Computed values

Compound & Space group & Functional & Electron effective mass m* [m₀] \\
\hline
Sc2VO4(AsO4) & I-4m2 & r²SCAN & 2.00 \\
MnCaGe2O7 & C2, #5 & r²SCAN+U & 1.40 \\
CaTlSeCl & R3m, #160 & r²SCAN+rVV10 & 1.20 \\
ZnGa3ON3 & P1 & r²SCAN & 0.18 \\
langasite-type Ga2Ba3Ge4O14 & - & r²SCAN & 0.38 \\
C6H4MoN6O8Zn2 & I-42m, #121 & r²SCAN+rVV10 & 22.00 \\
CdKGeAs2 & P-1, #2 & r²SCAN+rVV10 & 0.44 \\
yttrium telluride (Y2Te3) & C2/m, #12 & r²SCAN+rVV10 & 0.34 \\